Computed values

Within harmonic transition-state theory on rev-vdW-DF2, CHCCHCHCC(ads) → CCHCHCC(ads) + CH(ads) on Ru(10-11) (remark: this method missed its lab check on barriers) is found to have a log₁₀ of the forward rate constant kf (s⁻¹) at 200 °C of 3.7, a log₁₀ of the forward rate constant kf (s⁻¹) at 300 °C of 5.5, a log₁₀ of the forward rate constant kf (s⁻¹) at 400 °C of 6.8 and a log10 of the reverse rate constant in s⁻¹ at 300 °C, per site at unit coverages of 0.0.

Within harmonic transition-state theory on optB88-vdW//rev-vdW-DF2, the decomposition of surface-bound CCCC to 2 surface-bound C2 fragments on the Mo(321) facet (remark: the same calculation in rev-vdW-DF2 missed its lab check on barriers) is found to have a log₁₀ of the forward rate constant kf (s⁻¹) at 200 °C of 10.9, a log₁₀ of the forward rate constant kf (s⁻¹) at 300 °C of 11.3, a log₁₀ of the forward rate constant kf (s⁻¹) at 400 °C of 11.5 and a log10 of the reverse rate constant in s⁻¹ at 300 °C, per site at unit coverages of 1.2.